Calculations on an O vacancy with added 2 H near the interface of SiO2 on the polar faces of 4H-SiC (3.1 Å into the amorphous SiO2 from interface 1, the Si face, (0001), of 4H-SiC against SiO2) with HISS (remark: one site in one model; its depth differs with its charge; the same calculation in HSE06 missed its lab check) yield an ε(+2/0) − E_VBM, 4H-SiC of 1.05 eV.